Formula & Symmetry & Theory & p-type doping limit relative to the valence band maximum [eV] & n-type Fermi-level limit below EC [eV] & Doping limit (lesser of n-type and p-type) [eV] \\
\hline
Li3 N2 Y1 & Ia3̄, No. 206 & the study of doping limits (r2SCAN, against HSE06's band edges) & 0.69 & 0.38 & 0.38 \\